compound & case & functional & quantum tunnelling correction factor at 100 °C from the Eckart model for the highest transition state & quantum tunnelling correction factor at 200 °C from the Eckart model for the highest transition state & quantum tunnelling correction factor at 300 °C from the Eckart model for the highest transition state & quantum tunnelling correction factor at 400 °C from the Eckart model for the highest transition state \\
\hline
conversion of Ir(acac)(CO)$_2$ to IrH(acac)(PH$_2$)(CO)$_2$ by vapor-phase oxidative addition of PH$_3$ & acac: acetylacetonate & ωB97M-V//ωB97X-D3(BJ) & 1 & 1 & 1 & 1 \\
the gas-phase abstraction TaCl5 + GeH3 → TaCl4 + GeH3Cl & - & ωB97M-V//ωB97X-D3(BJ) & 1 & 1 & 1 & 1 \\